Task: estimate the DFT (r2SCAN) result for Na4OIBr (space group I4mm).
Answer: volume 23.0 Å³ per atom

Task: estimate the r2SCAN shifted to the HSE06 gap result for Ba4CuRe2O12 (space group C2/m).
Answer: refractive index at 589 nm (at 44° from a) 2.26, refractive index at 589 nm (at 27° from c) 2.32 and refractive index at 589 nm (along b) 2.35